DFT results

When C10H8Cl2CuI2N2 (P-1) is calculated with EV93, the magnetic moment is 0.04 μ_B/atom.